formula	system	theory	remark	result
hydroxylated (101) face of α-cristobalite SiO2 with 4.9 OH nm⁻² present as single silanols	band of the O-H stretch of hydrogen-bonded OH2 bonded to La (one mode per cell) at the reacting site after the step La-O-H* + Hf(NMe2)4 → La-O-Hf(NMe2)3* + HNMe2 (earlier: LaCp3 binds at O-H and loses Cp as CpH, then H2O replaces the grafted group's Cp with OH, releasing CpH (twice)), 1.6 nm² per periodic cell	GGA-PBEsol	another conformer than in r2SCAN+rVV10; other bonds also changed, which the equation doesn't show; the product may have lower forms	mean length of the stretching bonds 1.021 Å
amorphous InGaZnO4 with 6.9 OH per nm²	band of the Si-O stretch of O bonded to Ga and Si (mixed with the Si-O stretch of OH bonded to Si; one mode per cell) at the reacting site after the step O-Si(SiCl3)Cl2* + H2O → O-Si(SiCl3)Cl(OH)* + HCl (earlier: Si2Cl6 binds at O-H and loses Cl as HCl; SiCl3 = trichlorosilyl), 1.2 nm² cell	GGA-PBEsol	one small patch, and a learned potential made the glass; another conformer than in r2SCAN+rVV10; the product may have lower forms	mean length of the stretching bonds 1.615 Å
Ru(0001) with no preadsorbed species	band of the antisymmetric C-H stretch of CH2 bonded to C and three Ru (one mode per cell) at the reacting site after the step ZnEt* → Zn* + Et* (earlier: ZnEt2 dissociates at its bond to Et), 1.0 nm² per periodic cell	r2SCAN+rVV10	the product may have lower forms	mean length of the stretching bonds 1.153 Å; Cartesian force constant between the bond's two atoms (along the bond) 17.1 eV/Å²
hydroxylated monoclinic HfO2(-111), with 2.3 terminal OH and 2.3 bridging OH per nm²	band of the Mo-O stretch of O bonded to Hf and Mo (one mode per cell) at the reacting site after the step O-MoF5* + H2O → O-MoF4(OH)* + HF (earlier: MoF6 binds at O-H and loses F as HF), 1.3 nm² cell	r2SCAN+rVV10	other bonds also changed, which the equation doesn't show; the product may have lower forms	mean length of the stretching bonds 1.719 Å; Cartesian force constant between the bond's two atoms (along the bond) 38.7 eV/Å²
bare Ir(111)	band of the symmetric N-C stretch of CH3 bonded to N (one mode per cell) at the reacting site before the step NMe2* + H* → HNMe2 (earlier: HNMe2 dissociates at a bond to H), 1.0 nm² cell	rev-vdW-DF2	-	mean length of the stretching bonds 1.475 Å
β-Si3N4(0001) covered with NH2 (6.0 nm⁻²) and NH (6.0 nm⁻²)	band of the N-H stretch of hydrogen-bonded NH bonded to two Si (the lower in wavenumber of 2 such; one mode per cell) at the reacting site before the step N-H* + N-Hf(NH2)3* → (N)2Hf(NH2)2* + NH3 (earlier: HfCl4 binds at N-H and loses Cl as HCl, then NH3 replaces the grafted group's Cl with NH2, releasing HCl (three times)), 1.5 nm² per periodic cell	r2SCAN+rVV10	-	mean length of the stretching bonds 1.033 Å; Cartesian force constant between the bond's two atoms (along the bond) 32.8 eV/Å²; hydrogen-bond length from H to N 1.84 Å
Si(110) covered with hydrogen except at the reacting site	band of the Ge-H stretch of GeH3 bonded to Ge (mixed with the Si-H stretch of SiH bonded to three Si; 2 modes per cell) at the reacting site after the step Ge2H6(g) → GeH3* + GeH3* (at two bonded surface atoms (bare Ge and bare Ge)), 1.3 nm² per periodic cell	r2SCAN+rVV10	the product may have lower forms	mean length of the stretching bonds 1.524 Å; Cartesian force constant between the bond's two atoms (along the bond) 16.1 eV/Å²; share of the named motion in the band 75 %
bare Mo(110)	band of the symmetric Mo-C stretch of CH bonded to two C and Mo (mixed with the symmetric Mo-C stretch of CH bonded to two C and two Mo; one mode per cell) at the reacting site after the step C5H5* → C5H4* + H* (earlier: Cp is adsorbed alone), 1.1 nm² cell	rev-vdW-DF2	the product may have lower forms	mean length of the stretching bonds 2.323 Å
bare (10-10) facet of AlN	band of the C-H stretch of CH3 bonded to N (the 3rd highest in wavenumber of 6 such; one mode per cell) at the reacting site after the step Hf(NMe2)4 → Hf(NMe2)3* + NMe2*, 0.9 nm² per periodic cell	GGA-PBEsol	the product may have lower forms	mean length of the stretching bonds 1.103 Å
hydroxylated α-Al2O3(0001) surface with 15.3 bridging OH groups per nm²	band of the Al-O stretch of OH bonded to two Al (mixed with the bend of OH bonded to two Al; 2 modes per cell) at the reacting site after the step Ru(dmbd)(CO)3 → Ru(dmbd)(CO)2* + CO (dmbd = 2,3-dimethylbutadiene), 1.4 nm² per periodic cell	r2SCAN+rVV10	the product may have lower forms	mean length of the stretching bonds 1.816 Å; Cartesian force constant between the bond's two atoms (along the bond) 10.9 eV/Å²